compound & space group & functional & remark & volume [Å³ per atom] \\
\hline
monoclinic Nb$_{2}$O$_{8}$VW & Pm & PET-OMat-S (machine-learned potential) & doubtful: it relaxed to a cell whose proportions differ from the given one's by over 8% & 12.0 \\